Simulation summary

RPBE//r²SCAN+rVV10 run on hydroxylated α-cristobalite SiO2(101) (single silanols, 4.9 OH/nm²), reaction O-SiH(NMe2)2* + glycol → O-SiH(NMe2)(OCH2CH2OH)* + HNMe2 (co-reactant's ligand exchange; following O-H* + SiH(NMe2)3 → O-SiH(NMe2)2* + HNMe2; the grafted Si is bonded to one O of the surface), A_cell = 1.63 nm² (remark: r2SCAN+rVV10 missed its lab check on barriers) finished: activation barrier (from the adsorbed state) = 1.25 eV, transition-state energy (relative to the separated reactants) = 0.93 eV, reverse barrier (from the adsorbed products) = 1.59 eV
r²SCAN+rVV10 run on clean (001) surface of germanium with 2×1 periodicity, reaction SiCl4(g) → SiCl3* + Cl* (dissociative adsorption; the two halves go to neighbouring atoms of two dimers in one row) at whichever two nearby dimer atoms give the lowest path (bare Ge and bare Ge), in-plane supercell area 2.56 nm² (remark: this method missed its lab check on barriers; a lower path may exist) finished: activation barrier (from the adsorbed state) = 0.41 eV, transition-state energy (relative to the separated reactants) = -0.02 eV, reverse barrier = 1.52 eV, overall barrier (largest rise from any state to a later one) = 0.41 eV
r²SCAN+rVV10 run on β-Si3N4(0001) with 6.0 NH2 and 6.0 NH per nm², etch step (*N)2(*NH)SiCl + HF(g) → (*N)(*NH)SiClF + *NH (HF breaking the Si-N back bond (to *N)), 1.50 nm² cell (remark: this method missed its lab check on barriers; a higher saddle may lie on the way; the saddle covers only a later part of the step) finished: activation barrier (from the adsorbed state) = 1.67 eV, transition-state energy (relative to the separated reactants) = 0.85 eV
r²SCAN+rVV10 run on F/Si(111), reaction H(g) + F* → HF(g) (abstraction by a radical) at a surface Si atom, in-plane supercell area 1.15 nm² (remark: this method missed its lab check on barriers) finished: activation barrier (from the adsorbed state) = 0.88 eV, transition-state energy (relative to the separated reactants) = 0.83 eV, reverse barrier (from the adsorbed products) = 1.36 eV, overall barrier (largest rise from any state to a later one, desorption included) = 0.88 eV